DFT results

Calculations on the (1 0 0) surface of Li5CuO4 [No. 12] (6.7 Å film) with DFT-HSE06 yield a mean nearest-neighbour distance of 1.799 angstrom, a film thickness measured between the outermost atomic centers of 6.424 angstrom and a minimum interatomic distance of 1.736 angstrom. With DFT-r2SCAN, we obtain for Pb5SSe2Te2 [I4mm] a V/N of 31.6 Å³ per atom. With PBEsol+D3(BJ), we obtain for In3Ga21Te10Br2S12 [No. 143] (close pair) (remark: doubtful: it includes the strain energy of another functional's geometry) a defect pairing energy (negative when pairing is favourable) of 0.146 eV. Calculations on the (001) surface of Ca3FeN3 [Cmcm] (7.4 Å film) with MS1 yield a max. atomic spin moment ms of 2.280 μ_B. With DFT (LDA), we obtain for the (1 0 0) surface of MgPdGa [No. 62] (5.8 Å film) (remark: doubtful: it includes the strain energy of another functional's geometry) a specific surface energy of 1.33 J/m2. Calculations on the (1 0 0) surface of Cs2IrClBr5 [No. 107] (14.7 Å film) with DFT-PBEsol yield a specific surface energy of 0.11 J/m2. With DFT-HSE06, we obtain for a neutral Cu vacancy (next to 1 Ca, 12 Cu and 1 Si) in CaCu11Si [No. 2] (26-atom cell, from the pure elements) (remark: doubtful: it includes the strain energy of another functional's geometry) a defect formation energy of 0.83 eV. With DFT-HSE06, we obtain for a substitutional Ir impurity at the W site in huanzalaite (MgWO4) (1 in 8) a substitution energy E_sub of 7.43 eV. With TASK, we obtain for the (1 1 0) surface of Ta2Ir2AlSb [No. 122] (6.4 Å film) a theoretical band-gap energy of 0.00 eV. With DFT-r2SCAN, we obtain for Cd substituting for Ga (site 3 of 4) in Ga8PAs7 [P2] (1 in 16) (remark: doubtful) a substitution energy E_sub of 1.23 eV. Calculations on the (0 0 1) surface of ZrTiN [No. 12] (19.7 Å film) with vdW-DF-C09 yield a D(E) averaged from about 0.2 eV below to about 0.2 eV above EF of 0.920 states/eV per atom. With PBEsol+DMFT, we obtain for Ni2Si [No. 139] a largest lasting magnetic moment of any d shell in the paramagnetic regime of 0.064 μ_B, a largest instantaneous d-shell moment m_inst of 0.982 μ_B and a m*/m_band of 1.236.